Calculations on O-site S in monoclinic ZrO$_2$ (P2$_1$/c) (charge +2, on the O site with 3 Zr at 2.05 to 2.16 Å, atom: S with 1 O at 1.70 Å and 4 Zr at 2.52 to 3.33 Å, part of the defect) with PBEsol ΔSCF on r2SCAN geometries (remark: such values missed their lab check, which had only other elements) yield a core-level S 2p binding-energy shift (relative to S on O's site at charge 0) of 2.87 eV.

With PBEsol ΔSCF on r2SCAN geometries, we obtain for O-site S paired with O-site C in m-HfO$_2$ (charge -2, on the O site with 4 Hf at 2.14 to 2.25 Å and the O site with 3 Hf at 2.04 to 2.14 Å, atom: S with 5 Hf at 2.37 to 3.16 Å and 8 O at 2.68 to 3.03 Å, part of the defect) (remark: such values missed their lab check, which had only other elements) a core-level S 2p binding-energy shift (relative to S on O's site at charge 0) of -0.38 eV.

Calculations on O-site S paired with O-site N in alpha-quartz SiO$_2$ (P3$_2$21) (charge +1, atom: S with 1 N at 1.74 Å and 2 Si at 2.19 to 2.29 Å, part of the defect) with PBEsol ΔSCF on r2SCAN geometries (remark: such values missed their lab check, which had only other elements) yield a core-level S 2p binding-energy shift (relative to S on O's site at charge 0) of 3.50 eV.

Calculations on S-site C in 2H-MoS$_2$ (2H polytype, at the measured lattice, charge 0, atom: S with 3 Mo at 2.44 Å and 1 C at 2.54 Å, 2.5 Å from the defect) with HSE06 ΔSCF on r2SCAN geometries (remark: such values missed their lab check, which had only other elements) yield a core-level S 2p binding-energy shift (relative to the perfect crystal) of -0.05 eV.

Calculations on a missing S atom paired with S-site Cl in 2H-WS$_2$ (P6$_3$/mmc) (2H polytype, at the measured lattice, charge +1, atom: S with 3 W at 2.39 to 2.41 Å, 3.1 Å from the defect) with PBEsol ΔSCF on r2SCAN geometries (remark: such values missed their lab check, which had only other elements) yield a core-level S 2p binding-energy shift (relative to the perfect crystal) of 0.51 eV.

With PBEsol ΔSCF on HSE06+D3(BJ) geometries, we obtain for an S atom (bonded to 3 Mo at 2.39 Å; 2.8 Å from the defect's centre; 1.5 Å into the monolayer MoS2 from the interface) at an O dangling bond (backed by one Si) (charge -1; 0.7 Å into the amorphous SiO2 from the interface) in a stack of amorphous SiO2 on monolayer MoS2 (remark: atoms' shifts narrowly missed their lab check; one small model of the interface) a core-level S 2p binding-energy shift (relative to the mean line inside the monolayer MoS2 without the defect) of -0.46 eV, an initial-state part of the S 2p shift (relative to the mean line inside the monolayer MoS2 without the defect) of -0.45 eV and a final-state (screening) part of the S 2p shift (relative to the mean line inside the monolayer MoS2 without the defect) of -0.01 eV.

With r2SCAN ΔSCF, we obtain for substitutional S in C (Fd$\bar{3}$m) (charge 0, atom: S with 4 C at 1.71 to 1.74 Å, part of the defect) (remark: such values missed their lab check, which had only other elements) a core-level S 2p binding-energy shift (relative to S on C's site at charge +2) of -5.10 eV, an initial-state part of the S 2p shift (relative to S on C's site at charge +2) of -4.97 eV and a final-state (screening) part of the S 2p shift (relative to S on C's site at charge +2) of -0.13 eV.